Simulation summary

Task: estimate the HSE06 result for a Be–Mg defect pair (Be_C–Mg_C) in diamond (carbon) (charge q = 0, electron spin 1, symmetry ≈ C_3v).
Answer: summed spin population Σρ(Be) 0.00 electrons, summed spin population Σρ(C) 1.90 electrons and summed spin population Σρ(Mg) 0.10 electrons

Task: estimate the B3LYP-D4/C-PCM result for the third transition state in the aqueous cleavage of the Ge-Ge bond of GeH2(GeH3)-GeH3 (a cluster model of germanium) by OH⁻ (no further explicit waters, etchant at 1 mol/L, associative path; at this point: H transfer).
Answer: length of the Ge–Ge bond to the leaving group 4.156 angstrom and abs(ν_imag) 1137 cm-1